Simulation summary

Within r2SCAN+rVV10//rev-vdW-DF2, the reaction 13 NiSi2(s) + Ni(acac)2(g) → 14 NiSi(s) + 2 SiO2(s) + 10 SiC(s) + 7 H2(g) (acac: acetylacetonate) (remark: this method missed its lab check, putting depositions too far uphill) is found to have a reaction energy from total electronic energies of -15.16 eV, a free energy change of the reaction at 200 °C, 1 bar of each gas of -18.76 eV, a free energy change of the reaction at 300 °C, 1 bar of each gas of -19.19 eV and a free energy change of the reaction at 400 °C, 1 bar of each gas of -19.63 eV.

Within ωB97M-V/SMD//B3LYP-D4 with no outer waters, aqueous [Bi(C6H5O7)(H2O)4] (distorted capped trigonal prismatic, singlet, ligand bound by 1 alcohol O and 2 carboxyl O, protonated at carboxyl O; ligand, in any protonation state: citrate) is found to have an ε<sub>HOMO</sub> of -9.777 eV, a LUMO energy (may be a diffuse state) of 0.641 eV, a Gibbs energy of solvation in a continuum solvent of -296.2 kJ mol⁻¹ and a molecular electric dipole moment of 23.73 D.

Mo<sub>Si</sub> in 4H-silicon carbide (4H polytype, quasi-cubic (k) Si site, neutral, 2 unpaired electrons, 1e20 defects/cm³, averaged over directions) was studied in r2SCAN + T-matrix and Boltzmann transport (remark: this method missed its lab check; leaves out scattering by the defect's spin or reorientation), where its lattice thermal conductivity at room temperature with defect scattering from the mass difference only equals 192 W/m·K and its phonon thermal conductivity at room temperature with defect-induced force-constant changes but no mass difference equals 256 W/m·K.

An O atom (bonded to 3 Ga; 3.36 Å from the defect) at an O vacancy (charge 0; the missing O was bonded to 3 Ga; nearest metals Ga at 1.4 Å, Ga at 1.5 Å, Ga at 2.3 Å, Ga at 2.7 Å and Ga at 3.4 Å) in a-In-Ga-O (cation ratio In:Ga = 1:5) was studied in DFT-r2SCAN (remark: such values missed their lab check; a learned potential made the glass; includes a lasting rearrangement of the glass; the sign means little, as η is near 1), where its C_Q(¹⁷O) equals 5.29 MHz and its EFG tensor asymmetry equals 0.95.

Within r2SCAN+rVV10 on rescaled PBEsol geometries, adsorbed S* on the (111) facet of Cu (copper) (#225) (unreconstructed, with the A step (close-packed, with a square microfacet), on the vicinal (557) surface with terraces 12.4 Å wide, one S per 7.6 Å of step, with S in the terrace's middle, in an hcp hollow, bonded to 3 Cu of the terrace) (remark: not checked against measurements) is found to have a ΔE vs. lowest-energy terrace site of 0.11 eV.

Within PW6B95-D3(BJ)//ωB97X-D3(BJ), the reactant complex of the gas-phase ligand exchange IrCl3 + Zn(C2H5)2 → Ir(C2H5)Cl2 + Zn(C2H5)Cl (triplet) (remark: not checked against measurements; a run didn't converge; strong spin-orbit coupling is left out) is found to have a H(298 K) − ΣH(free reactants, 298 K) of -71.7 kJ mol⁻¹.

monoclinic (P21/c) Hf0.5Zr0.5O2 with Mg on 6.25% of the cation sites and compensating vacancies on 3.12% of the O sites (clamped to the polar phase's (111) plane at +2% biaxial strain, in its own lowest orientation, one quasi-random Hf15Zr15Mg2O62 cell) was studied in DFT-r2SCAN (remark: not checked against measurements), where its pseudocubic lattice parameter, shortest axis equals 4.978 angstrom, its intermediate-length cell edge in the pseudocubic setting equals 5.150 angstrom and its longest pseudocubic lattice parameter equals 5.299 angstrom.

Within RPBE ΔSCF on r2SCAN+rVV10 geometries, a Mo atom (bonded to 5 Cl, and to 3 Ir of the surface) of intact adsorbed MoCl5 on bare Ir(111) (coverage 0.98 per nm²) (remark: its lab check passed, but had no case like this; may be in another magnetic state; its calibration, in a metal, may not carry over; less sure for a transition metal in a compound) is found to have a BE(Mo 3d5/2) relative to the Fermi edge with single-line experimental calibration of 228.60 eV.